First-principles data

## scheelite-type YVO4 in I41/a
HSE06 hybrid DFT results
calculated electronic band gap: 4.53 eV
measured: YVO4 (I41/amd): band gap 3.5 eV

## CaScTaIr2(100) in I-4m2, tetragonal, slab thickness = 6.5 Å
HSE06 hybrid DFT results
calculated electronic band gap: 0.00 eV

## Ag2TeI6 in P-31m, trigonal, 2D sheet, 2-layer-thick film
PBEsol+D3 results
calculated electronic band gap: 1.18 eV

## SrAu2AgGe(100) in Imm2, orthorhombic, slab thickness = 8.8 Å
r2SCAN+D3(BJ)-ATM results
calculated electronic band gap: 0.00 eV

## YCo2BGe, (100) film, about 7 Å thick (on the ordered crystal's own axes)
HSE06 hybrid DFT results
calculated electronic band gap: 0.00 eV

## ordered MgTe0.25S0.75 in Cm, monoclinic
HSE06 hybrid DFT results
calculated electronic band gap: 2.81 eV

## YTaN2(010) in Pnma, orthorhombic, slab thickness = 8.0 Å
MVS results
calculated electronic band gap: 0.00 eV

## CsAuClF2 in C2/m, monoclinic
HSEsol results
calculated electronic band gap: 2.65 eV

## Sc5SiTe4(100) in I4/m, tetragonal, slab thickness = 13.6 Å
HSE06 hybrid DFT results
calculated electronic band gap: 0.00 eV

## Hf3Ru2Pd, (101)-oriented slab, t_film ≈ 12 Å, surface ∥ parent {310}_cubic, outermost Ru → Fe
HSE12s results
calculated electronic band gap: 0.00 eV

## MgCd2O3(010) in Cc, monoclinic, slab thickness = 5.2 Å
GW (G0W0 from r2SCAN) results
calculated electronic band gap: 3.47 eV

## MgY5Sc4 in P4/mmm, tetragonal
HISS results
calculated electronic band gap: 0.00 eV

## Ta4Nb5(10-10) in P-3m1, trigonal, slab thickness = 4.0 Å
HISS results
calculated electronic band gap: 0.00 eV

## ScNiCu(110) in I4mm, tetragonal, slab thickness = 9.0 Å
HSE06 hybrid DFT results
calculated electronic band gap: 0.00 eV

## lithium chloride(110) in F-43m, cubic, slab thickness = 3.8 Å
LAK results
calculated electronic band gap: 6.64 eV
measured: bulk LiCl (Fm-3m): band gap 9.33 eV

## ScCo2ZnGe2(11-20) in P-3m1, trigonal, slab thickness = 4.0 Å
HSE06 hybrid DFT results
calculated electronic band gap: 0.00 eV

## Nb2TiSnS4Se4 in C2/m, monoclinic
HSEsol results
calculated electronic band gap: 0.00 eV

## Ra2GeO4(001) in I4/mmm, tetragonal, slab thickness = 6.7 Å
r2SCAN meta-GGA results
calculated electronic band gap: 2.12 eV

## Ti2As in I4/mmm, (001) surface, 21.1 Å film
DFT-LDA results
calculated electronic band gap: 0.00 eV

## Sc4SiTe3 in I4/mmm, (100) surface, 8.5 Å film
DFT (PBEsol) results
calculated electronic band gap: 0.00 eV

## CaZn2AlSi(100) in I-4m2, tetragonal, slab thickness = 6.0 Å
DFT (PBEsol) results
calculated electronic band gap: 0.00 eV

## V2RhPt3 in Pmm2, (110) surface, 8.7 Å film
HSE06 hybrid DFT results
calculated electronic band gap: 0.00 eV

## ordered ZrSe1.5Te0.5 in Cm, monoclinic, 2D sheet, 2-layer-thick film
DFT-LDA results
calculated electronic band gap: 0.00 eV

## IrBiS(100) in Pca21, orthorhombic, slab thickness = 6.1 Å
rVV10 results
calculated electronic band gap: 0.16 eV